DFT results

Within rigid-ion Morse (force field), Al2O3 in R3m, #160 ((0001) biaxial strain, ε∥ = +1.5%, ε⊥ = 0) is found to have a wavenumber of the lowest-lying optical phonon at the Brillouin zone centre (negative if imaginary) of 200.8 cm^-1.
LaAlInN3 in P3m1 was studied in GGA-PBEsol, where its wavenumber of the lowest-lying optical phonon at the Brillouin zone centre (negative if imaginary) equals 62.23 cm^-1.
half-Heusler YPdBi was studied in r²SCAN, where its wavenumber of the lowest-lying optical phonon at the Brillouin zone centre (negative if imaginary) equals 128.4 cm^-1.
Within PET-OMAD-S (machine-learned potential), Cu3SbP2Cl2 in Fmm2, #42 is found to have a wavenumber of the lowest-lying optical phonon at the Brillouin zone centre (negative if imaginary) of -46.12 cm^-1.